First-principles data

ScInN₂ (Cm) by PET-OMat-S (machine-learned potential) -> lowest optical phonon at the zone centre (negative if imaginary) 104.0 cm⁻¹
In₂AlP₂Sb (Imm2), (001) in-plane biaxial strain of -3% by DFT-PBEsol -> volume 25.6 Å³ per atom